formula  symmetry  case  method  result
Co3PtNi2  P3m1  (11-20) surface, 6.4 Å film  r²SCAN  E_vac − EF 4.58 eV
SrPt₆Ga₄  P6̄m2, no. 187  neutral Cᵢ, 33-atom simulation cell  r²SCAN  N(E) within ~0.4 eV of EF 0.355 states/eV per atom
La₂CuSi₂  C2/m, no. 12  Ga_{Si} (3-fold site), on 1 of 12 sublattice sites  AM05  N(E) within ~0.4 eV of EF 0.674 states/eV per atom
Ba₂YO₃F  P4/nmm, no. 129  (100) surface plane, thickness t = 6.5 Å  HSE06  calculated energy gap 3.38 eV